First-principles data

crystal & space group & system & method & remark & result & measured \\
\hline
Na$_{2}$MnCr$_{2}$Se$_{6}$ & C2/m & absolute temperature 600 K & DFT-r2SCAN & - & median v$_{g}$ of heat-carrying phonons along the direction of lowest κ 0.86 km s⁻¹; κ-weighted median phonon lifetime for transport along the least conductive direction 2.7 ps & - \\
RbY(SeO$_{3}$)Cl$_{2}$ & P-1 & - & DFT-r2SCAN & - & E$_{hull}$ 0.0 meV/atom; cohesive energy 4.54 eV atom⁻¹; crystal density 3.19 g/cm³ & - \\
Zn$_{3}$MnS$_{4}$ & P3m1 & absolute temperature 600 K & DFT-r2SCAN & - & percentage ratio of third-order to harmonic forces under classical thermal sampling 30; percentage contribution of four-phonon processes to the scattering of heat-carrying phonons 34; percentage of lattice thermal conductivity from wave-like tunnelling 2 & - \\
MgPtTeO6 & P-31c & - & DFT-r2SCAN & without LO-TO splitting & maximum zone-center phonon frequency (no LO-TO splitting) 698 cm^-1 & - \\
AgNb$_{3}$O$_{8}$ & Ibam & - & r2SCAN + SOC & - & Seebeck coefficient S of the undoped material at 900 K -541 μV K⁻¹ & - \\
3C-gallium monophosphide & - & - & DFT-HSE06 & - & optical permittivity ε$_{opt}$ 8.88; n 2.98; refractive index anisotropy (Δn) 0.000; reflectance in the transparent region below the gap 0.247; clamped-ion polarisability 7.00 Å³ per formula unit & electronic permittivity = 9 (cubic), refractive index = 3.452 (zinc blende, at 545 nm) \\
Bi$_{4}$MgO$_{8}$ & P1 & - & DFT-r2SCAN & - & optical permittivity ε$_{opt}$ 5.92; ionic dielectric constant 17.4; n 2.43; refractive index anisotropy (Δn) 0.265; reflectance in the transparent region below the gap 0.174; clamped-ion polarisability 30.0 Å³ per formula unit & - \\
PbTaF$_{7}$ & P2$_{1}$/m & electron transport & r2SCAN + SOC & - & absolute Seebeck coefficient S(T = 600 K) at doping level N = 1e+18 cm⁻³ -708 μV K⁻¹; absolute Seebeck coefficient S(T = 600 K) at doping level N = 1e+19 cm⁻³ -510 μV K⁻¹; absolute Seebeck coefficient S(T = 600 K) at doping level N = 1e+20 cm⁻³ -313 μV K⁻¹; absolute Seebeck coefficient S(T = 600 K) at doping level N = 1e+21 cm⁻³ -128 μV K⁻¹ & - \\
δ′-dititanium nitride & - & - & DFT-r2SCAN & - & S$_{11}$ + S$_{12}$ at 0 K 2.16 1/TPa; elastic compliance constant s$_{13}$ at T = 0 K -0.65 1/TPa; elastic compliance constant s$_{33}$ at T = 0 K 3.64 1/TPa & - \\
Tl2CS3 & C2/c & - & r2SCAN + SOC & - & Seebeck coefficient along the most conductive principal axis at 900 K without doping -418 μV K⁻¹; zero-doping Seebeck coefficient at 900 K in the second most conductive principal direction -102 μV K⁻¹; zero-doping Seebeck coefficient at 900 K in the third most conductive principal direction -374 μV K⁻¹ & - \\
rocksalt potassium iodide & - & holes & HSE06 + SOC & - & absolute Seebeck coefficient S(T = 900 K) at doping level N = 1e+18 cm⁻³ 760 μV K⁻¹; absolute Seebeck coefficient S(T = 900 K) at doping level N = 1e+19 cm⁻³ 562 μV K⁻¹; absolute Seebeck coefficient S(T = 900 K) at doping level N = 1e+20 cm⁻³ 365 μV K⁻¹; absolute Seebeck coefficient S(T = 900 K) at doping level N = 1e+21 cm⁻³ 181 μV K⁻¹ & - \\
HoP5 & P21/m & - & DFT-r2SCAN & - & 1D u$_{rms}$(Ho) at 298 K 0.078 Å; 1D u$_{rms}$(P) at 298 K 0.083 Å & - \\
RbEuPO4 & Pnma & - & DFT-r2SCAN & has imaginary modes; without LO-TO splitting & maximum zone-center phonon frequency (no LO-TO splitting) 1064 cm^-1 & - \\
2-MnP4 & P-1 & at 600 K & DFT-r2SCAN & - & lattice thermal conductivity κ$_{L}$ 26 W/m-K; lattice thermal conductivity without isotope scattering 26 W/m-K; lattice thermal conductivity of a polycrystal with 100 nm grains 17 W/m-K; lattice thermal diffusivity (D$_{lat}$) 9.5 mm²/s; volumetric heat capacity at constant volume 2.69 MJ/(m³ K); heat-capacity-weighted anharmonic linewidth (% of frequency) 0.45 & - \\
RhSnS & P2$_{1}$/c & - & HSE06 + SOC & - & Seebeck coefficient along the most conductive principal axis at 300 K without doping 430 μV K⁻¹; Seebeck coefficient along the most conductive principal axis at 600 K without doping 230 μV K⁻¹; Seebeck coefficient along the most conductive principal axis at 900 K without doping 176 μV K⁻¹; zero-doping Seebeck coefficient at 300 K in the second most conductive principal direction 711 μV K⁻¹; zero-doping Seebeck coefficient at 600 K in the second most conductive principal direction 374 μV K⁻¹; zero-doping Seebeck coefficient at 900 K in the second most conductive principal direction 192 μV K⁻¹ & - \\
Mg3MoO6 & R3 & - & DFT-r2SCAN & - & optical permittivity ε$_{opt}$ 4.25; ionic dielectric constant 13.0; n 2.06; refractive index anisotropy (Δn) 0.023; reflectance in the transparent region below the gap 0.120; clamped-ion polarisability 13.0 Å³ per formula unit & - \\
YAG (yttrium aluminium garnet) & - & holes & DFT-HSE06 & - & absolute Seebeck coefficient S(T = 300 K) at doping level N = 1e+18 cm⁻³ 680 μV K⁻¹; absolute Seebeck coefficient S(T = 300 K) at doping level N = 1e+19 cm⁻³ 482 μV K⁻¹; absolute Seebeck coefficient S(T = 300 K) at doping level N = 1e+20 cm⁻³ 287 μV K⁻¹; absolute Seebeck coefficient S(T = 300 K) at doping level N = 1e+21 cm⁻³ 110 μV K⁻¹ & - \\
rhombohedral elemental phosphorus & - & - & DFT-r2SCAN & - & maximum phonon energy 55 meV & - \\
AuPS$_{4}$ & P-1 & holes & r2SCAN + SOC & The undoped crystal's own electrons and holes change the coefficient by 10 μV/K or more up to 10¹⁸ per cm³ at 900 K, and the second set's often at heavier doping and lower temperature too. Those values hang on the gap, and on giving electrons and holes the same relaxation time. r2SCAN usually makes a gap too narrow. HSE06 gives these bands a gap of 1.90 eV & absolute Seebeck coefficient S(T = 900 K) at doping level N = 1e+18 cm⁻³ 634 μV K⁻¹; absolute Seebeck coefficient S(T = 900 K) at doping level N = 1e+19 cm⁻³ 478 μV K⁻¹; absolute Seebeck coefficient S(T = 900 K) at doping level N = 1e+20 cm⁻³ 284 μV K⁻¹; absolute Seebeck coefficient S(T = 900 K) at doping level N = 1e+21 cm⁻³ 105 μV K⁻¹ & - \\
roquesite (copper indium disulfide) & - & - & HSE06 + SOC & - & intrinsic carrier density at 900 K 2.8e+16 cm⁻³ & - \\
alpha-PbSnF4 & P4/nmm & - & r2SCAN and r2SCAN+rVV10 & has imaginary modes & optical permittivity ε$_{opt}$ 3.69; n 1.92; refractive index anisotropy (Δn) 0.087; reflectance in the transparent region below the gap 0.099; clamped-ion polarisability 10.6 Å³ per formula unit; largest ω$_{LO}$ among the polar modes 446 cm^-1 & - \\
BaSrV$_{4}$N$_{8}$ & P-31m & - & DFT-r2SCAN & - & optical permittivity ε$_{opt}$ 7.61; ionic dielectric constant 10.5; n 2.76; refractive index anisotropy (Δn) 0.629; reflectance in the transparent region below the gap 0.219; clamped-ion polarisability 33.9 Å³ per formula unit & - \\
Ba$_{3}$VO$_{5}$ & I4/mcm & - & r2SCAN+U & - & enthalpy of formation -2.94 eV atom⁻¹ & - \\
KSbF$_{4}$ & Pmmn & - & DFT-r2SCAN & - & highest lattice vibrational frequency 573 cm^-1; ω$_{LO}$,max at Γ 569 cm^-1 & - \\